{"compound": "LiWO3", "space_group": "Pm-3m", "method": "r2SCAN, from the Fermi surface", "⟨ħω_p⟩ [eV]": 5.43}
{"compound": "In2MoS2", "space_group": "P-6m2", "method": "r2SCAN+rVV10, from the Fermi surface", "⟨ħω_p⟩ [eV]": 5.06}
{"compound": "Th6Si5Te3", "space_group": "R-3m", "method": "r2SCAN, from the Fermi surface", "⟨ħω_p⟩ [eV]": 3.91}
{"compound": "Nb2PTe2", "space_group": "P6_3/mmc", "method": "r2SCAN+rVV10, from the Fermi surface", "⟨ħω_p⟩ [eV]": 2.63}
{"compound": "LaCuBi2", "space_group": "I4/mmm", "method": "r2SCAN+rVV10, from the Fermi surface", "⟨ħω_p⟩ [eV]": 4.60}
{"compound": "LiMnTe2", "space_group": "P4/mmm", "method": "r2SCAN, from the Fermi surface", "⟨ħω_p⟩ [eV]": 4.06}
{"compound": "YCu4Zn", "space_group": "P-6m2", "method": "PBE, from the Fermi surface", "⟨ħω_p⟩ [eV]": 5.75}
{"compound": "Ba3Pd2Bi2S", "space_group": "P63/mmc", "method": "PBEsol, from the Fermi surface", "⟨ħω_p⟩ [eV]": 3.34}
{"compound": "TaAl", "space_group": "P4/mmm", "method": "r2SCAN, from the Fermi surface", "⟨ħω_p⟩ [eV]": 5.45}
{"compound": "hexagonal antiperovskite LiBa3N", "method": "r2SCAN+rVV10, from the Fermi surface", "⟨ħω_p⟩ [eV]": 2.59}
{"compound": "BaCu2Al", "space_group": "R-3m", "method": "r2SCAN, from the Fermi surface", "⟨ħω_p⟩ [eV]": 5.15}
{"compound": "SrPtGa6", "space_group": "P4/mmm", "method": "r2SCAN+rVV10, from the Fermi surface", "⟨ħω_p⟩ [eV]": 5.41}
{"compound": "Li2MnP2", "space_group": "P-3m1", "method": "r2SCAN, from the Fermi surface", "⟨ħω_p⟩ [eV]": 2.19}
{"compound": "RbZrSe2", "space_group": "R-3m", "method": "r2SCAN+rVV10, from the Fermi surface", "⟨ħω_p⟩ [eV]": 3.43}
{"compound": "PtTe", "space_group": "R-3m", "method": "r2SCAN, from the Fermi surface", "⟨ħω_p⟩ [eV]": 6.33}
{"compound": "Y3Rh", "space_group": "Pnma", "method": "r2SCAN+D4, from the Fermi surface", "⟨ħω_p⟩ [eV]": 1.92}
{"compound": "Lu2CdIn4Sn", "space_group": "I4/mmm", "method": "r2SCAN+rVV10, from the Fermi surface", "⟨ħω_p⟩ [eV]": 5.33}
{"compound": "ScTcB2", "space_group": "Pnma", "method": "r2SCAN, from the Fermi surface", "⟨ħω_p⟩ [eV]": 1.09}
{"compound": "Pt2Te3", "space_group": "R-3m", "method": "r2SCAN+rVV10, from the Fermi surface", "⟨ħω_p⟩ [eV]": 3.59}
{"compound": "A15 Nb3Pt", "method": "r2SCAN, from the Fermi surface", "⟨ħω_p⟩ [eV]": 2.67}
{"compound": "CsRh3S6", "space_group": "P-31m", "method": "r2SCAN, from the Fermi surface", "⟨ħω_p⟩ [eV]": 1.55}
{"compound": "LaRu2Si2", "space_group": "I4/mmm", "method": "r2SCAN, from the Fermi surface", "⟨ħω_p⟩ [eV]": 4.19}
{"compound": "ZrAuAl", "space_group": "Pnma", "method": "r2SCAN, from the Fermi surface", "⟨ħω_p⟩ [eV]": 3.17}
{"compound": "Mn3B4", "space_group": "Immm", "method": "r2SCAN, from the Fermi surface", "⟨ħω_p⟩ [eV]": 3.88}
{"compound": "CaAu2", "space_group": "Imma", "method": "r2SCAN+rVV10, from the Fermi surface", "⟨ħω_p⟩ [eV]": 5.29}
{"compound": "NiZrTe5", "space_group": "Cmcm", "method": "r2SCAN+rVV10, from the Fermi surface", "⟨ħω_p⟩ [eV]": 3.36}
{"compound": "Lu2Ni2Pb", "space_group": "Cmmm", "method": "r2SCAN+rVV10, from the Fermi surface", "⟨ħω_p⟩ [eV]": 4.88}
{"compound": "Nb6Cu4Ga3", "space_group": "P2_12_12_1", "method": "PBEsol, from the Fermi surface", "⟨ħω_p⟩ [eV]": 1.20}
{"compound": "Y5In2As", "space_group": "Ama2", "method": "r2SCAN, from the Fermi surface", "⟨ħω_p⟩ [eV]": 0.87}
{"compound": "Li3Ba4Ge3As2", "space_group": "Pmm2", "method": "PBEsol, from the Fermi surface", "⟨ħω_p⟩ [eV]": 1.53}
{"compound": "Nb5B8F2", "space_group": "P-3m1", "method": "r2SCAN, from the Fermi surface", "⟨ħω_p⟩ [eV]": 5.32}
{"compound": "Cd3In", "space_group": "Pm-3m", "method": "r2SCAN+rVV10, from the Fermi surface", "⟨ħω_p⟩ [eV]": 9.67}